DFT results

GaB$_{4}$N$_{3}$Sb$_{2}$ in #160 by PET-MAD-S 1.6 (machine-learned potential) → lowest optical phonon at the zone centre (negative if imaginary) -107.1 cm⁻¹